Within PET-OMat-S (machine-learned potential), Mn3N2 (space group R-3c) is found to have a Voigt–Reuss–Hill shear modulus of 93.97 GPa, a polycrystalline Young's modulus (Hill) of 234.5 GPa, an elastic tensor component C11 of 247.8 GPa, an elastic tensor component C12 of 77.21 GPa, an elastic tensor component C13 of 112.0 GPa and an elastic tensor component C33 of 319.5 GPa.
CaSc2Zr3N6 (space group P-1) was studied in r2SCAN meta-GGA, where its near-Fermi-level density of states (DOS, window half-width ≈ 0.4 eV) equals 0.200 states/eV per atom.
Neutral Mg_{i} in BaMgGe (space group P213) (cell size N_atoms = 24) was studied in HSE06 hybrid DFT, where its calculated widest DOS gap near the Fermi level EF equals 0.356 eV and its calculated occupied-unoccupied gap equals 0.000 eV.
a Ca2BeN2(100) slab (space group I4/mmm) (3.5 Å thick layer) was studied in HSE06 hybrid DFT, where its valence band maximum below the vacuum level equals 2.08 eV.
Neutral v_{Hg} in HgPbO3 (space group R-3) (cell size N_atoms = 40) was studied in r2SCAN+rVV10, where its total magnetic moment per cell equals 2.074 Bohr magnetons and its highest spin moment of any atom equals 0.175 Bohr magnetons.
Within GGA-PBEsol, neutral v_{H} (6-fold site) in Cs3CdH5 (space group I4/mcm) (relative to the pure elements, supercell of 36 atoms) is found to have a formation energy of 0.91 eV.
Within HSE06 hybrid DFT, a MnCo3Ga4(110) slab (space group P4/mmm) (7.9 Å thick layer) (remark: doubtful) is found to have an electron work function of 4.25 eV.
a GaAs(100) slab (space group P42/mnm) (17.3 Å thick layer) was studied in GGA-PBEsol, where its calculated energy band gap equals 0.89 eV. When bulk GaAs (sphalerite, F-43m) is measured, the band gap is 1.43 eV (at Γ).
Sc3Te (space group Cmcm) was studied in GGA-PBEsol, where its bulk elastic modulus equals 71 GPa.
Within PET-OMAD-S (machine-learned potential), Pb4SnSTe4 (space group Cm) is found to have an atomic volume of 31.3 Å³ per atom.
Within r2SCAN+D3(BJ), Ca2MgTe3 (space group Immm) is found to have a photon energy at which the absorption coefficient reaches 10 μm⁻¹ of 3.296 eV, an optical reflectivity at a wavelength of 589 nm of 22.98 %, a n(589 nm) of 2.842, an optical extinction coefficient at a wavelength of 589 nm of 0.000, a n(193 nm) of 1.632 and an optical extinction coefficient at a wavelength of 193 nm of 2.410.
Within HSE06 hybrid DFT, a CaRhBi(100) slab (space group Pnma) (14.6 Å thick layer) (remark: doubtful: this k-mesh is coarse for a metal) is found to have an electron work function of 4.09 eV.